DFT results

r2SCAN+rVV10 run on polar orthorhombic (Pca21) ZrO2 with Mg on 3.12% of the cation sites and compensating vacancies on 1.56% of the O sites, on a (001) polar-phase template at -2% epitaxial strain, in its own energetically favored orientation, one Zr31MgO63 quasirandom configuration finished: crystal volume per cation-sublattice site = 33.77 Å^3, mean in-plane stress (tensile positive) = -1.3 GPa
r2SCAN+rVV10 run on Sc-substituted wurtzite GaN (16.7% cation-site substitution), (0001)-oriented film at 0% epitaxial strain, biaxial, one Ga40Sc8N48 special quasirandom structure, uniform switching through the hexagonal layered (h-BN-type) phase finished: volume per cation at the transition state = 22.43 Å^3, saddle-point c/a ratio = 1.530, computed bandgap (at the transition state) = 2.4 eV
r2SCAN+rVV10 run on polar orthorhombic (Pca21) Hf0.5Zr0.5O2 with Ga on 6.25% of the cation sites and compensating vacancies on 1.56% of the O sites, on a (111) polar-phase template at +1% epitaxial strain, in its own energetically favored orientation, one Hf15Zr15Ga2O63 quasirandom configuration finished: crystal volume per cation-sublattice site = 33.67 Å^3, mean in-plane stress (tensile positive) = 2.8 GPa
r2SCAN+rVV10 run on La-substituted wurtzite Al0.67Sc0.33N (16.7% cation-site substitution), (0001) layer, -2% biaxial strain, one quasi-random Al24Sc16La8N48 structure, lowest polarization-inversion path found with no constraint on the path, 48 formula units finished: volume per cation at the transition state = 26.05 Å^3, saddle-point c/a ratio = 1.603, computed bandgap (at the transition state) = 2.6 eV
r2SCAN+rVV10 run on polar orthorhombic (Pca21) ZrO2 with Gd on 6.25% of the cation sites and compensating vacancies on 1.56% of the O sites, (001) film at +1% biaxial strain, one quasi-random Zr30Gd2O63 cell, uniform polarization reversal with the polar and spacer layers swapping roles (remark: 4f levels left out) finished: volume per cation at the transition state = 34.86 Å^3, computed bandgap (at the transition state) = 4.3 eV
r2SCAN+rVV10 run on HfO2, tetragonal, S.G. P42/nmc, 6.25% of cation sites occupied by Si, on a (111) polar-phase template at +1% epitaxial strain, in its own energetically favored orientation, one Hf30Si2O64 quasirandom configuration (remark: the tetragonal cell is distorted, and is tetragonal only on average) finished: crystal volume per cation-sublattice site = 33.02 Å^3, mean in-plane stress (tensile positive) = -0.9 GPa
r2SCAN+rVV10 run on Ca-substituted wurtzite ZnO (25% cation-site substitution), cell relaxed to zero stress, single Zn36Ca12O48 SQS, all units switched together via the layered hexagonal phase finished: volume per cation at the transition state = 24.63 Å^3, saddle-point c/a ratio = 1.289, computed bandgap (at the transition state) = 1.8 eV
r2SCAN+rVV10 run on scandium-doped zinc blende AlN, 25 at.% on the cation sublattice, fully relaxed, single Al36Sc12N48 SQS finished: crystal volume per cation-sublattice site = 22.63 Å^3
r2SCAN+rVV10 run on monoclinic (P21/c) Hf0.5Zr0.5O2 with Ba on 3.12% of the cation sites and compensating vacancies on 1.56% of the O sites, clamped to the polar phase's (001) plane at +2% biaxial strain, in its own lowest orientation, one quasi-random Zr16Hf15BaO63 cell finished: crystal volume per cation-sublattice site = 35.11 Å^3, mean in-plane stress (tensile positive) = -0.6 GPa
r2SCAN+rVV10 run on La-substituted wurtzite Al0.75Sc0.25N (16.7% cation-site substitution), fully relaxed, single Al28Sc12La8N48 SQS finished: crystal volume per cation-sublattice site = 25.51 Å^3, c/a axial ratio = 1.548, average internal structural parameter u = 0.3928
r2SCAN+rVV10 run on polar orthorhombic (Pca21) ZrO2 with Cr on 6.25% of the cation sites and compensating vacancies on 1.56% of the O sites, stress-free, single Zr30Cr2O63 special quasirandom structure, lowest-barrier path found without constraints for polarization reversal in 32 formula units (remark: the saddle is unconfirmed) finished: volume per cation at the transition state = 33.77 Å^3, computed bandgap (at the transition state) = 1.8 eV
r2SCAN+rVV10 run on Pca2₁ ZrO2 with Al on 3.12% and Ta on 3.12% of the cation sites, fully relaxed, single Zr30AlTaO64 SQS finished: crystal volume per cation-sublattice site = 33.67 Å^3, average anion off-centring along the polar direction, relative to the fluorite sites = 0.271 Å